Simulation summary

amorphous HfO₂ with 6.7 OH per 100 Å² of surface, trimethylgallium adsorbed on a full inhibitor layer of butanethiol (bound by BuSH + OH* → C4H9S* + H2O; 3.3 per nm²), 1.19 nm² cell | transition-state theory on ωB97M-V//r2SCAN+rVV10 (remark: not checked against measurements; one patch of a glass that a learned potential made; with estimated vibrations) | Arrhenius parameter E_a of molecular desorption at 250 °C: 0.95 eV | log10 of the rate constant for non-dissociative desorption in s⁻¹ at 150 °C: 8.6 | log10 of the rate constant for non-dissociative desorption in s⁻¹ at 250 °C: 10.8 | log10 of the rate constant for non-dissociative desorption in s⁻¹ at 350 °C: 12.2
amorphous SiO2 with 4.1 OH per nm², reaction O-H* + Ir(MeCp)(chd) → O-Ir(MeCp)(chd·H)* (Ir(MeCp)(chd) = (1,3-cyclohexadiene)(methylcyclopentadienyl)iridium), 1.45 nm² cell, gas at 10 Pa | transition-state theory on ωB97M-V//r2SCAN+rVV10 (remark: r2SCAN+rVV10 missed its lab check on sticking probabilities; one patch of a glass that a learned potential made; the saddle may be that of another motion; the slab has a lower form; with estimated vibrations) | lg(k/s⁻¹) for the reaction starting from the adsorbed state, 250 °C: 2.3